First-principles data

[DFT-PBEsol] ScTlSe2O8 (#164): 50th-percentile optical transition energy = 7.803 eV
[DFT (LDA)] Sr2ZnO3 (#164) (remark: without LO-TO splitting): highest optical phonon frequency at Γ = 482 cm^-1
[LDA+U] BaAl2Hf2O8 (#147), at the lattice parameters of BaAl2Ti2O8: calculated min. direct gap = 4.438 eV
[DFT-r2SCAN] Ir2Cu3Al3 (#156), +0.5% equibiaxial strain in (0001): N(E) within ~0.2 eV of EF = 0.299 states/eV per atom
[PET-MAD-S 1.6+D3(BJ) (machine-learned potential)] C7H5AtO2 (#4): G_Hill = 5.64 GPa, isotropic Young's modulus in the Voigt–Reuss–Hill (VRH) scheme = 14.41 GPa, polycrystalline Poisson's ratio ν (Hill average) = 0.277
[DFT-HSE06] barium fluoride (#129), uniaxial strain ∥ [110]: -1.5%: length of lattice vector a = 4.034 angstrom, unit cell dimension c = 6.754 angstrom, theoretical density = 5.300 g cm⁻³, mean nearest-neighbour distance = 2.609 angstrom, min. Ba–1NN distance = 2.594 angstrom, maximum first-shell Ba–neighbour separation r_max = 3.008 angstrom; vs expt.: unstrained BaF2 (Fm-3m): density 4.9 g/cm³ (single crystal, Ce-activated)
[BLYP] Pt2Al3 (#164): N(E) within ~0.2 eV of EF = 0.174 states/eV per atom
[PBEsol+DMFT] KTi2F7 (#65): largest lasting magnetic moment of any d shell in the paramagnetic regime = 0.979 μB, largest instantaneous d-shell magnetic moment = 1.206 μB
[HSEsol] Ti3AlN2 MAX phase: elastic stiffness coefficient c33 = 379.3 GPa, elastic stiffness coefficient c44 = 120.5 GPa, polycrystalline Poisson's ratio ν (Hill average) = 0.258, polycrystalline longitudinal sound velocity = 8.813 km s⁻¹, polycrystalline shear wave velocity = 5.031 km s⁻¹, ΘD (elastic) = 738.5 K
[PET-OMat-S (machine-learned potential)] Mn2Ga2AlIn (#25), Pmm2-type order, 100% pairs of dissimilar atoms: mean atomic volume = 17 Å^3/atom
[DFT-PBEsol] YMnGe2 (#63) (remark: not the ground state): enthalpy of formation = -0.5 eV atom⁻¹
[DFT-PBEsol] MnNi3Al2 (#123): lowest Γ-point phonon frequency excluding acoustic modes (imaginary reported as negative) = 140.8 cm^-1